Crystal	Space group	System	experiment	Method	Remark	Result
Mg2CuAlS4	I-42m	on the lattice of Mg2CuAlSe4	-	DFT-HSE06	doubtful	hole mass (harmonic mean over directions) 3.503 m_e
cubic BaSi$_2$	-	4.5 GPa	BaSi2 (phase not stated) at ambient pressure: band gap 1.3 eV (approximate value)	HSE03	-	calculated band gap 0.2 eV
BaRu2SnO6	P4/mmm	-	-	r²SCAN+rVV10	-	calculated band gap 0.0 eV
Fe$_6$Co$_2$MnNi	I4mm, #107	I4mm site ordering, fraction of unlike pairs = 57%	-	DFT-PBEsol	-	density 8.599 g/cm³; mean distance to the nearest neighbour 2.413 Å; lattice constant a 3.916 Å; lattice constant c 28.54 Å
Hf$_5$Mn$_4$Fe	P4/mmm, #123	-	-	DFT-PBEsol	-	longitudinal speed of sound in a polycrystal 4.580 km/s; transverse speed of sound in a polycrystal 2.383 km/s; elastic Debye temperature 320.7 K
CaZnCdSeO$_6$	R3, #146	-	-	DFT-PBEsol	doubtful: the cells may differ in a second way, such as a distortion that only some of them made, so their differences needn't come from the stated change	onset of strong absorption (10 per μm) 3.041 eV
CoNiAl$_2$	P2$_1$/m, #11	-	-	DFT-PBEsol	without LO-TO splitting	highest zone-center phonon frequency 384 cm-1
MgSc2GeN4	I-42m	-1% uniaxial strain along [100]	-	DFT-HSE06	-	calculated band gap 4.0 eV
Ti$_2$Sn$_2$S$_5$Se$_3$	P3m1, #156	2 GPa	-	HSE12	-	calculated smallest direct gap 1.196 eV
Cs$_2$NaVI$_6$	P$\bar{3}$m1, #164	-	-	DFT (LDA)	doubtful: it includes the strain energy of another functional's geometry	formation energy -1.3 eV/atom
Sc$_2$Y$_2$GaP$_5$	R$\bar{3}$m, #166	-	-	DFT (LDA)	-	density of states within about 0.2 eV of the Fermi level 0.179 states/eV per atom
NbSe$_2$	P6$_3$mc, #186	-1% [11$\bar{2}$0] uniaxial strain	unstrained NbSe2 (trigonal prismatic polymorph): band gap 0 eV (a metal, no gap)	BEEF-vdW	-	calculated band gap 0.0 eV
HfMn$_2$Hg$_3$	P4/mmm, #123	-	-	DFT-r2SCAN	-	calculated band gap 0.0 eV
LuSc$_3$Ru$_6$Ni$_2$	R3m, #160	-	-	SOGGA11	-	density of states within about 0.4 eV of the Fermi level 0.895 states/eV per atom
CdBH$_5$	C2/c, #15	under biaxial strain of -1.5% in the (001) plane, other dimensions fixed	-	GLLB-SC	-	calculated band gap 3.9 eV
TiSHBr	R3m, #160	at the lattice parameters of TiSHCl	-	HSE06+D3	-	calculated smallest direct gap 2.334 eV; median energy of the optical transitions 5.547 eV
W$_2$CrTe$_4$Se$_2$	P3m1, #156	-	-	DFT-HSE06	doubtful: it includes the strain energy of another functional's geometry	formation energy -0.2 eV/atom
AuGaSe2	R-3m	-	-	DFT-HSE06	-	mean electron effective mass 0.11 m_e
B13O2	R-3m	-	-	DFT (LDA)	doubtful: the average over energy may be far from the value at the Fermi level itself, and can even change the other way	density of states within about 0.4 eV of the Fermi level 0.182 states/eV per atom
RuIr	P$\bar{3}$m1, #164	under biaxial strain of -3% in the (0001) plane, other dimensions fixed	-	MACE-MPA-0 (machine-learned potential)	-	energy relative to the unstrained cell 87.30 meV/atom; mean in-plane stress, positive in tension -35.74 GPa
CaZnOTe	P6$_3$mc, #186	-	-	WC	doubtful: it includes the strain energy of another functional's geometry	formation energy -1.6 eV/atom
ScHfN	P-6m2	at 2.5 GPa	-	DFT-r2SCAN	-	lattice constant a 3.146 Å; lattice constant c 10.61 Å; density 8.670 g/cm³; mean distance to the nearest neighbour 2.359 Å; shortest distance from N to its first shell of neighbours 2.185 Å; longest distance from N to its first shell of neighbours 2.272 Å
C$_4$H$_4$O$_2$	P2$_1$, #4	1.5 GPa	-	HSE06+BSE	-	binding energy of the lowest direct exciton 2.467 eV; energy of the lowest bright exciton 3.823 eV
chalcopyrite ZnSiP$_2$	I$\bar{4}$2d, #122	under biaxial strain of -2.4% in the (110) plane, other dimensions fixed	unstrained ZnSiP2 (I-42d): electron mass 0.4 m_e (single crystal)	N12	-	mean electron effective mass 0.35 m_e